[HSE06@PBE] GeSe₄Sn, two-dimensional structure: E_vac − E_VBM = 6.15 eV